First-principles data

m-phase ZrO₂ (P21/c) containing magnesium at 3.12% and tantalum at 6.25% of all cations, stress-free, one quasi-random Zr29Ta2MgO64 cell by r²SCAN (remark: not checked against measurements) -> average ion-clamped dielectric constant ε_∞ 4.85
the second transition state in the aqueous cleavage of the Si-O bond of Si(OH)2(O⁻)-OSiH3 (a cluster model of SiO2 in an alkali) by HF2⁻, 3 further explicit waters, etchant at 1 mol/L, associative path; at this point: Si-O breaks by ωB97M-V/SMD//B3LYP-D4 (remark: continuum solvation is poor at so high a charge) -> WBI of the Si–O bond to the leaving group 0.21, q_IAO(central Si) 1.93 e, IAO partial charge of the leaving oxygen atom -1.08 e
amorphous indium zinc oxide with an atomic In:Zn ratio of 1:2, interstitial H (charge 0; as H on metal; nearest metals Zn at 1.8 Å, Zn at 2.0 Å, In at 2.2 Å, Zn at 3.1 Å and Zn at 3.1 Å) by HSE06 on r²SCAN geometries (remark: not checked against measurements; a learned potential made the glass; the structure isn't a minimum in HSE06; this form is never the stable one in HSE06) -> RMS field spread σ_B of the whole In, Ga and H EPR hyperfine pattern about its center of gravity 29.0 mT, standard deviation σ of the entire In, Ga and H hyperfine pattern in ESR after removing the nucleus with the largest contribution 14.6 mT, participation ratio (PR) of the spin density as a fraction of a roughly 160-atom cell 0.042
orthorhombic OsB2 (Pmmn), r2SCAN structure, axes a < c < b by LAK -> Fermi velocity averaged over the Fermi surface 7.03 ×10⁵ m/s
2H-MoSe₂, Cl in an interstitial position (Clᵢ) by DD-RSH-CAM (remark: a lower state may be missing; this method missed its lab check) -> q_max (stable charge states) 1 e, lowest stable defect charge state -1 e
interstitial-type O defect near the boundary of non-crystalline HfO₂ on non-crystalline InGaZnO₄, 1.4 Å into the amorphous InGaZnO4 from interface 1, bonded to 1 O at charge +2, bonded to 1 Ga + 3 Zn at charge -2 by HISS (remark: one site in one model; the glass itself may hold the carrier; includes a wider rearrangement of the stack; the defect moves or rebonds away from this site; the same calculation in HSE06 missed its lab check) -> thermodynamic transition level ε(0/-2) relative to the valence band maximum of amorphous InGaZnO₄ 2.78 eV
gaseous PdO, name: palladium monoxide by PBE0-D3(BJ)//ωB97X-D3(BJ) (remark: not checked against measurements) -> vertical ionization potential 8.89 eV, IP_ad 8.85 eV, vertical electron affinity EA_v 1.54 eV, adiabatic electron affinity E_ea 1.55 eV, vertical photodetachment energy of the anion 1.54 eV
O vacancy near the SiO₂/Si₀.₇₅Ge₀.₂₅(001) interface, with Si₀.₇₅Ge₀.₂₅ strained to Si, 3.0 Å into the amorphous SiO2 from interface 2, at a site bonded to 2 Si, Fermi level at the VBM of Si0.75Ge0.25, against O2 molecules by HSE06 (remark: one site in one model; not checked against measurements) -> E_f (q = 0) 6.11 eV
pristine α-Al₂O₃(0001), ordered monolayer of the thiol C2H6S (R-SH → RS* + H*, R = ethyl, H* on a surface anion), 5.11 molecules per nm², 1 per cell by rev-vdW-DF2 (remark: not checked against measurements) -> ΔE_rxn per molecule (vs uncoated surface + gas, negative if favourable) -1.55 eV, energy change per unit area on reaction of the gas with the uncoated surface (negative if energy is released) -7.9 eV/nm²
amorphous phase of InGaZnO₄ (270 K/ps quench), O atom (bonded to 2 Ga and 1 Zn at 1.84 to 1.96 Å), defect-free, quenched sample 2 by r²SCAN (remark: such values missed their lab check; a learned potential made the glass) -> oxygen-17 quadrupolar coupling C_Q 4.74 MHz, quadrupolar asymmetry 0.34
hcp Ru(0001) under a thin melt-quenched TiN layer, layer of 43 atoms per nm², mean of 2 samples, 101 Å² surface cell by r²SCAN + Boltzmann transport (remark: this method missed its lab check; a learned potential made the layer; so thin a layer can crystallize, which makes the result depend on the cell) -> diffuse scattering fraction 1 - p (0 for specular scattering) 0.670, excess resistivity × film thickness per surface, thick-film limit 4.80 μΩ cm nm
aqueous cleavage of the Si-C bond of Si(OH)3-CH2SiH3 (a cluster model of SiC or SiCO) by two HF, 3 further explicit waters, etchant at 1 mol/L, its parts already together, associative path by ωB97M-V/C-PCM//B3LYP-D4 (remark: this method missed its lab check) -> ΔG‡(25 °C, largest rise from reactants or any earlier minimum) 171.7 kJ/mol, log₁₀(k_TST/s⁻¹) per bond (25 °C, [preassociated etchant] = 1 M) -17.3
a-SiO₂ with a surface OH coverage of 4.1 per nm², reaction O-H* + Hf(NMe2)4 → O-Hf(NMe2)3* + HNMe2 (Hf(NMe2)4 = tetrakis(dimethylamido)hafnium) at a full inhibitor layer of CF3COOH (bound by CF3COOH + OH* → C2O2F3* + H2O; 3.4 per nm²), less one molecule per cell,, 1.45 nm² cell, gas at 10 Pa by transition-state theory on HSE06-D3(BJ)//r²SCAN+rVV10 (remark: not checked against measurements; from a constrained structure, not a true saddle; one patch of a glass that a learned potential made; the slab has a lower form; with estimated vibrations) -> log10 of the net turnover frequency in s⁻¹ at 150 °C, neglecting competing reactions -5.8, log10 of the net turnover frequency in s⁻¹ at 250 °C, neglecting competing reactions -5.7, log10 of the net turnover frequency in s⁻¹ at 350 °C, neglecting competing reactions -5.6
gaseous SiCl3(OSiH3)⁻, doublet, anion of: trichloro(siloxy)silane by ωB97X-D3(BJ) -> most positive spin population of an individual chlorine atom from Hirshfeld analysis 0.19, Hirshfeld spin population on the siloxo ligand 0.03
RuAl (Pm3̄m), self-supporting film (orientation (110), thickness 1.48 nm), 7 atomic layers by RPBE on rescaled r²SCAN geometries (remark: not checked against measurements) -> excess energy with respect to bulk at 0 K 0.237 eV/atom, effective surface energy γ_eff at 0 K (excess energy per nominal area) 2.06 J m-2
gas-phase reaction V(NtBu)Br3 → V(NtBu)Br2 + Br by PBE0-D3(BJ) -> V-Br bond distance to the departing ligand in the reactant complex 2.299 Å, sum of Wiberg-Mayer bond orders to the leaving ligand 0.95, relaxed bond stiffness (inverse compliance) of the bond being cleaved 211 N/m, Bader fragment charge of the leaving ligand before dissociation -0.48 e, electronic dissociation energy to frozen fragments 315 kJ/mol
clean ruthenium (0001) surface, reaction CHO2* → CHO* + O* at a full inhibitor layer of HCOOH (bound by HCOOH → CHO2* + ½ H2; 7.6 per nm²), 1.57 nm² cell by optB88-vdW//r²SCAN+rVV10 (remark: r2SCAN+rVV10 missed its lab check on layers' densities and losses; the products may lie far above their lowest places) -> energy of reaction to the adsorbed products 1.95 eV
trifluoroacetylacetone (enol) adsorbed on bare Rh(111), coverage 1.01 per nm², intact by r²SCAN+rVV10 -> length of the shortest adsorbate-to-surface O-Rh bond 2.05 Å, length of the shortest adsorbate-to-surface C-Rh bond 2.13 Å
amorphous In₂O₃, In atom (bonded to 5 O; to 6 O without the defect; 2.37 Å from the defect) at an O vacancy holding one H (charge +1; as H on metal; the missing O was bonded to 4 In; nearest metals In at 2.0 Å, In at 2.1 Å, In at 2.4 Å, In at 2.4 Å and In at 3.7 Å) by HSE06 on r²SCAN geometries (remark: such values missed their lab check, which had only other elements; a learned potential made the glass) -> indium-115 quadrupolar coupling C_Q -130 MHz
dissociative electron ionisation of an isolated Ni(NH₂)₂ molecule into Ni(NH₂)⁺, neutral NH₂ and 2 outgoing electrons by PBE0-D3(BJ)//ωB97X-D3(BJ) (remark: not checked against measurements) -> thermochemical threshold at 0 K 10.83 eV
an isolated pair of neutral Ne and S atoms, lowest electronic state found, spin-unrestricted by scalar-relativistic r²SCAN -> excess of α over β electrons at an interatomic distance of 1.5 Å 0.00, excess of α over β electrons at an interatomic distance of 1.6 Å 0.00, excess of α over β electrons at an interatomic distance of 1.8 Å 2, excess of α over β electrons at an interatomic distance of 2 Å 2, excess of α over β electrons at an interatomic distance of 2.2 Å 2, excess of α over β electrons at an interatomic distance of 2.4 Å 2
4H-SiC, Ge–H complex (Ge_Si–Hᵢ), 4H polytype, charge 0, spin 1/2, on the quasi-cubic site of Si, about Cs symmetry, nucleus: Ge with 4 C at 1.95 to 1.96 Å, part of the defect, 2.5 Å from the atom with the most spin by HSE06 (remark: this charge is never the stable one) -> ⁷³Ge quadrupolar coupling constant -1.87 MHz, η_EFG 0.29, integrated spin magnetization in the atom's Voronoi volume 0.004 electrons, spin-up minus spin-down s occupation in the atom's PAW sphere 0.002 electrons, site-projected net spin of p character (PAW sphere) 0.002 electrons
the aqueous cleavage of the Sn-O bond of Sn(CH3)(OH)2-OSn(OH)2CH3 (a cluster model of a tin-oxo resist) by HF, 3 further explicit waters, etchant at 1 mol/L, a path on which the metal first binds the new group by ωB97M-V/C-PCM//B3LYP-D4 (remark: this method missed its lab check; no saddle was found, so a constrained structure stands in for it; includes the metal's uptake of water; the metal may hold too few waters; forms with a further bridge, which can be much lower, were left out) -> free energy of the Sn–O bond-breaking transition state TS4 relative to the isolated reactants at 25 °C 5.3 kJ/mol
amorphous indium gallium oxide with an atomic In:Ga ratio of 1:5, Ga atom (neighbours O at 1.88, 1.88, 1.96 and 2.00 Å; nearest metal In at 3.00 Å; 2.04 Å from the defect) at an O vacancy (charge +1; the missing O was bonded to 1 In and 2 Ga; nearest metals In at 2.0 Å, Ga at 2.0 Å, Ga at 3.1 Å, Ga at 3.1 Å and Ga at 3.5 Å) by r²SCAN (remark: a learned potential made the glass; this form is never the stable one in HSE06) -> s-like net spin within the atom's PAW radius 0.052 electrons, spin-up minus spin-down p occupancy of the atom's PAW sphere 0.055 electrons, d-orbital spin population in the atom's PAW sphere 0.011 electrons
non-crystalline In–Ga–Zn oxide with [In]:[Ga]:[Zn] = 10:1:1, O atom (neighbours In at 2.15 Å (which has 3 O), In at 2.17 Å (5 O), In at 2.19 Å (5 O), In at 2.37 Å (6 O); 2.45 Å from the defect) at an O vacancy (charge 0; the missing O was bonded to 3 In; nearest metals In at 1.5 Å, In at 1.9 Å, In at 2.6 Å, In at 3.0 Å and In at 3.5 Å) by r²SCAN with half a core hole (remark: such values missed their lab check; a learned potential made the glass) -> shift in the O K-edge absorption threshold with respect to the same atom without the defect -0.31 eV, shift in the center of gravity of the O K-edge absorption relative to the same atom without the defect -0.74 eV
gas-phase atomization of TiH to Ti + H by B2GP-PLYP-D3(BJ)//ωB97X-D3(BJ) (remark: not checked against measurements; a ground state's spin is unsure) -> bond strength (BDE, 0 K) 2.10 eV
wurtzite Al₀.₆₇Sc₀.₃₃N(0001) capacitor with short-circuited Pt(111) electrodes, 8 cation planes thick, ordered alloy with zigzag chains of the rarer cation, fcc Pt strained to fit the film, abrupt single-domain model, with 1/3 N added for each outermost cation at its top interface, polarized toward the top interface by LDA on r²SCAN+rVV10 geometries (remark: not checked against measurements; includes any change in the interface's reconstruction) -> nitrogen addition energy measured from the stoichiometric interface, with an uncorrected N₂ reference at 0 K -0.18 eV per N added
a shorted capacitor of polar (Pca21) ZrO2 (001) between O-ended RuO2(100) electrodes, 8 cation planes thick, rutile RuO2 strained to fit the film, abrupt single-domain model, polarization counted from cubic fluorite, polarity named as it started by spin-polarized r²SCAN+rVV10 on geometries relaxed without spin (remark: the same calculation in HSE06 missed its lab check; the film's middle turned into the tetragonal phase; an electrode reconstructed; sensitive to spin) -> φ_Bn at the interface where P points from the electrode into the film 2.64 eV, electron barrier height for polarization directed toward the interface 2.70 eV, hole SBH at the interface on the tail side of the polarization vector 1.98 eV, hole barrier Φ_h at the interface with positive bound polarization charge 1.93 eV
CH₃C(C)NH₂(ads) → CH₂C(C)NH₂(ads) + H(ads) on the Co(0001) surface by harmonic transition-state theory on RPBE//rev-vdW-DF2 (remark: the program warned about an electronic state) -> log₁₀ of the forward rate constant k_f (s⁻¹) at 200 °C 1.0, log₁₀ of the forward rate constant k_f (s⁻¹) at 300 °C 3.1, log₁₀ of the forward rate constant k_f (s⁻¹) at 400 °C 4.6, lg(k_rev/s⁻¹) at 300 °C, site-normalised, unit coverages 3.8
CO adsorbed on Si-terminated tetragonal MoSi2(112) precovered with 15.7 Si per nm², 1.65 nm² cell by optB88-vdW//rev-vdW-DF2 (remark: the same calculation in rev-vdW-DF2 missed its lab check on clean surfaces; the surface itself rearranges; the layer rearranges into a lower form than its reference; the search may have missed a lower arrangement of the layer; the layer is metastable) -> adsorption energy (negative values indicate binding) -1.45 eV
isolated neutral F–V diatomic system, lowest electronic state found, relative to the separate atoms by scalar-relativistic LDA (remark: not checked against measurements) -> interaction energy at a separation of 1.5 Å -5.637 eV
non-crystalline In–Ga–Zn oxide with [In]:[Ga]:[Zn] = 4:2:3, O atom (bonded to 2 Ga and 1 Zn; 3.22 Å from the defect) at interstitial H (charge -1; as a hydroxyl; nearest metals Zn at 2.5 Å, Zn at 2.5 Å, In at 2.6 Å, In at 2.9 Å and In at 3.0 Å) by r²SCAN (remark: such values missed their lab check; a learned potential made the glass; it may ionize in a larger cell; metals trap two of the electrons, and in HSE06 such forms are almost never as stable as charge +1) -> oxygen-17 quadrupolar coupling C_Q 5.76 MHz, quadrupolar asymmetry 0.51